Pb3HfZr2O9 [Cmmm]
functional: DFT (PBEsol)
mean atomic volume: 14.1 Å3/atom

PbHgPt10Si2 [Pmmm, #47]
functional: DFT (PBEsol)
mean atomic volume: 16.0 Å3/atom